Formula, Space group, Case, Functional, Remark, Result
P at the Σ13 (431)[-111] symmetric tilt grain boundary in bcc Mo, -, "substituting on the most compressed Mo site, one solute atom per 1.01 nm²", r2SCAN, this method missed its lab check, energy change on moving the solute from a substitutional site in bulk Mo to the segregation site -1.50 eV
monoclinic HfO2, -, "Ta interstitial, charge +2, spin 1/2, about C1 symmetry, nucleus: Ta with 7 O at 2.07 to 2.39 Å and 2 Hf at 2.54 to 2.76 Å, part of the defect and with the most spin", PBEsol on HSE06 geometries, "transition-metal guests' couplings missed their lab check; the orbital term is left out, and may be large; the isotropic part lacks core polarization", anisotropic hf constant b(¹⁸¹Ta) (defined by A∥ = a + 2b) 65.4 MHz
gas-phase dissociative ionization e⁻ + GeMe3(tBu) → GeMe3 + tBu⁺ + 2 e⁻, -, -, PBE0-D3(BJ)//ωB97X-D3(BJ), not checked against measurements, thermodynamic threshold (T = 0 K) 9.64 eV
rutile SnO2, #136, "Si interstitial, under the most favourable growth conditions for the dopant, Δμ_Si = -3.45 eV relative to the elemental phase", r²SCAN with HSE06 band edges, a lower state may be missing; an unsure finite-size correction; not checked against measurements, "E_f(q = +4, EF = E_VBM) -6.28 eV; E_f(q = +3, EF = E_VBM) -3.65 eV; defect formation energy at mid-gap -0.58 eV"
aluminum nitride (AlN), #186, "ordered alloy with Sc on 1 of 4 Al sites, wurtzite, charge-neutral Al3ScN4 supercell, space group P3m1, Sc occupying entire (0001) planes", RPBE, -, mean lattice parameter ⟨a⟩ (host-cell basis) 3.235 Å; mean c lattice constant per host cell 5.200 Å
gas-phase reaction TaEtCl4 → TaHCl4 + C2H4, -, -, r²SCAN-D4//PBE0-D3(BJ), not checked against measurements; the saddle lies below the separated products, "ΔH‡ (298 K), one step 108.0 kJ mol⁻¹"
SiH2 adsorbed on the α-cristobalite SiO2 (101) surface (4.9 single silanols nm⁻²), -, molecularly adsorbed at 0.61 per nm², r²SCAN+rVV10, "at best metastable, as a reacted form is lower in r2SCAN+rVV10", E_def(surface) 0.43 eV; molecular deformation energy on adsorption 0.04 eV; interaction energy of the deformed adsorbate and surface -1.73 eV; adsorption energy contribution from nonlocal vdW correlation -0.13 eV; adsorption-induced change in zero-point energy 0.14 eV; maximum harmonic frequency of the adsorbate 2105 cm-1
"Σ3 CSL asymmetric tilt boundary in bcc W (GB planes (441) and (225), rotation axis [1-10])", -, -, r2SCAN, -, shortest W-W contact 2.49 Å
"H-covered bixbyite In2O3(111) (6.8 H/nm², initially bare)", -, cell area 1.78 nm², r²SCAN+rVV10, "a rebuilt layer, which a real surface needn't reach; electrons probably enter the slab's conduction band, so it's sensitive to the cell and method; from a provisional projection", "initial mean ICOHP of intact In–O backbonds, surface In later bonded to 1 added H -3.79 eV; bond-averaged ICOHP for intact back bonds from surface In with 1 added H to neighboring O, after modification -3.07 eV"
O at the Σ5 (001) twist grain boundary in fcc Rh, -, "substituting for Rh, 2.77 solute atoms per nm²", LAK + Landauer transport, the same calculation in r2SCAN missed its lab check on pure metals' clean boundaries; the solute changed the boundary's structure; may not be converged, RA_doped − RA_clean 0.115 fΩ m²; specific resistance (resistance × area) 0.490 fΩ m²; average electron reflection coefficient 54.0 %; area-normalized Landauer conductance 1.103 ×10¹⁵ S/m²
pre-reaction complex for the gas-phase abstraction reaction NbF5 + SiH3 → NbF4 + SiH3F, -, spin doublet, PBE0-D3(BJ)//ωB97X-D3(BJ), not checked against measurements, "H_rel (298 K, separated reactants as zero) -19.8 kJ mol⁻¹"
a-Si3N4 with 4.3 NH2/nm² and 4.3 NH/nm², -, "etch step (*N)SiF3 + HF(g) + H2O(g) → *NH + H2O(g) + SiF4(g) (HF breaking the last Si-N back bond, with H2O as the proton's relay; once the site has reacted with 2 HF; the site also has a dative bond to *NH2), reactant geometry at Si: r(Si–F) = 1.61, 1.61, 1.63 Å and r(Si–N) = 1.72, 2.15 Å, scissile bond 1.72 Å, A_cell = 1.16 nm²", transition-state theory on HSE06-D3(BJ)//r²SCAN+rVV10 with a CCSD(T) cluster correction, "r2SCAN+rVV10 missed its lab check on barriers; a higher saddle may lie on the way; its edge-sharing tetrahedra may be unusually reactive; one patch of a glass that a learned potential made; one site of one small amorphous model; the surface is metastable, as it has a lower form", base-10 logarithm of the first-order rate constant in s⁻¹ for reaction of the adsorbed reactant at 25 °C -12.5; base-10 logarithm of the first-order rate constant in s⁻¹ for reaction of the adsorbed reactant at 250 °C -2.1; base-10 logarithm of the first-order rate constant in s⁻¹ for reaction of the adsorbed reactant at 600 °C 3.3